Computed values

Crystal; Space group; Theory; Colour CIELAB (L*); Colour CIELAB (a*); Colour CIELAB (b*); Colour CIELAB (C*)
Fe1 P3; Im-3; r2SCAN; 70; -1; -4; 4